DFT results

When trigonal U3P2S in P-3m1, No. 164 is calculated with DFT-r2SCAN, the magnetization M is 1.4 μB per atom.

When scandium arsenate in No. 88 is calculated with DFT-r2SCAN, the crystal density is 4.93 g cm⁻³, the energy above the convex hull of competing phases is 10 meV per atom and the cohesive energy is 5.51 eV/atom.

We ran G0W0@r²SCAN, with spin-orbit coupling where it matters, at 300 K on CdGe$_{2}$P$_{4}$Zn in No. 82 and found that its conduction-band density of states mass from G₀W₀ is 0.48 m_0.

We ran r²SCAN+rVV10 on sodium lanthanum sulfate in No. 2 and found that its B$_{0}$ is 73 GPa.